Calculated properties

Cd4S3Te (space group Cm), Cl substituting for Te, 1 in 4 | r²SCAN+rVV10+SOC (remark: doubtful: it includes the strain energy of another functional's geometry) | substitution energy: -0.17 eV
fluorite O2Pa, (110) surface plane, t_film = 5.7 Å | r²SCAN+SOC (remark: doubtful: it includes the strain energy of another functional's geometry) | surface energy: 1.57 J/m²
Y2Co12P7 (yttrium cobalt phosphide) (space group P-6), S_P defect (site 1 of 3), on 1 of 14 sublattice sites | r²SCAN (remark: doubtful: the cells may differ in a second way, such as a distortion that only some of them made, so their differences needn't come from the stated change) | density of states within about 0.4 eV of the Fermi level: 0.471 states/eV per atom | spin polarisation near the Fermi level: 18.81 % | net spin moment of the cell: 13.09 μB | largest spin moment on one atom: 1.300 μB
Ge2STe2 (space group Cmc21), (100) surface plane, t_film = 5.8 Å | GGA-PBEsol | mean distance to the nearest neighbour: 2.535 Å | distance between the film's outermost nuclei: 4.216 Å | shortest distance between two atoms: 2.252 Å
Mg3ZrPt2 (space group Pmc21), neutral Mg-on-Pt antisite (next to 5 Mg and 4 Zr), 24-atom cell, from the pure elements | LDA (remark: doubtful: it includes the strain energy of another functional's geometry) | defect formation energy: 2.80 eV
La4SbSi2 (space group I-42d), Cu_Si defect, on 1 of 8 sublattice sites | GGA-PBEsol | density of states within about 0.4 eV of the Fermi level: 0.761 states/eV per atom
CdHgSSe (space group Pm), Mg_Cd defect (site 1 of 2), on 1 of 8 sublattice sites | LDA (remark: doubtful: it includes the strain energy of another functional's geometry) | substitution energy: -1.58 eV
Co6BSn2 (space group Fm-3m) | HSE (remark: doubtful: the run may have ended in a false, metastable or unconverged electronic or spin state) | density of states within about 0.2 eV of the Fermi level: 0.444 states/eV per atom | spin polarisation near the Fermi level: -40.62 % | largest spin moment on one atom: 1.352 μB
ordered Ni7Ga0.5Al0.5 (space group P4/mmm), neutral V_Ni defect (site 4 of 5), 32 atoms per supercell, pure elements as reference | GGA-PBEsol | defect formation energy: 1.84 eV
Au3Cu2Ge (gold copper germanide) (space group P4/mmm) | r²SCAN | density of states within about 0.4 eV of the Fermi level: 0.312 states/eV per atom
VB3 (vanadium boride) (space group C2/m) | HSEsol | density of states within about 0.4 eV of the Fermi level: 0.138 states/eV per atom
HgTe (space group P3221), Sc substituting for Hg, 1 in 12 | GGA-PBEsol (remark: doubtful) | substitution energy: -1.84 eV
SeSi3Te3Y8 (space group R-3m), neutral Se_i defect, 30 atoms per supercell, pure elements as reference | rev-vdW-DF2 (remark: doubtful: it includes the strain energy of another functional's geometry) | defect formation energy: -4.86 eV
BiCaKO5Sr (space group Imm2) | r²SCAN+D4 | calculated band gap: 1.85 eV
PPd6Sb2 (space group P-62m), (10-10) surface plane, t_film = 12.0 Å | HSEsol | work function: 4.75 eV
Ir2CoZn intermetallic (space group I-4m2) | GGA-PBEsol | elastic constant C13: 226.3 GPa | elastic constant C33: 420.0 GPa | elastic constant C44: 158.6 GPa | Poisson's ratio (Hill average): 0.316 | longitudinal speed of sound in a polycrystal: 5.166 km/s | transverse speed of sound in a polycrystal: 2.681 km/s
MgNiO3 (magnesium nickel oxide) (space group R-3), (0001) surface plane, t_film = 13.5 Å | rVV10 | ionization potential: 6.69 eV
BaCaAg2As2 (barium calcium silver arsenide) (space group P-3m1) | HSE | calculated widest gap near the Fermi level: 0.512 eV | calculated gap between filled and empty levels: 0.512 eV
FrInO2 (francium indium oxide) (space group I-42d), neutral V_In defect, 32-atom supercell | DD-RSH-CAM | net spin moment of the cell: 3 μB | largest spin moment on one atom: 0.740 μB
Nb6NiCu intermetallic (space group I4/mmm), (100) surface plane, t_film = 4.6 Å | r²SCAN | surface energy: 2.15 J/m²
In2NP (space group P3m1), S_P defect (site 1 of 2), on 1 of 8 sublattice sites | HSE | calculated gap between filled and empty levels: 0.000 eV
HfTa2SnSe8 (hafnium tantalum tin selenide) (space group P2/m), neutral V_Ta defect, 36-atom supercell | HSE06+D3(BJ) | density of states within about 0.4 eV of the Fermi level: 0.117 states/eV per atom
RbSb2 (rubidium antimonide) (space group C2/m), (110) surface plane, t_film = 8.0 Å | GGA-PBEsol | electron affinity: 2.51 eV
Nb2TiC3 (space group C2/m), (010) surface, 14.0 Å film | r²SCAN | calculated band gap: 0.00 eV